{"compound": "SnGe5C2", "space_group": "Cm, monoclinic", "system": "N dopant on a C site (NC) (next to 2 Ge and 2 Sn), sublattice concentration 1/8", "method": "r²SCAN", "substitution energy [eV]": -0.20}
{"compound": "pseudowollastonite-type SrSiO3", "system": "In dopant on a Sr site (InSr) (site 2 of 2), sublattice concentration 1/6", "method": "DD-RSH-CAM", "theoretical energy separation between the highest filled and lowest empty states [eV]": 3.542, "total magnetic moment per cell [μB]": 1, "maximum spin magnetic moment on a single atom [μB]": 0.543}
{"compound": "Ru3PtGa4", "space_group": "R-3m, rhombohedral", "system": "Ge dopant on a Ga site (GeGa) (14-fold site), sublattice concentration 1/16", "method": "PBEsol", "density of states within about 0.4 eV of the Fermi energy [states/eV per atom]": 0.358}
{"compound": "Au8Sb", "space_group": "I4/mmm, tetragonal", "method": "SevenNet-l3i5 (machine-learned potential)", "formation energy [eV per atom]": 0.03}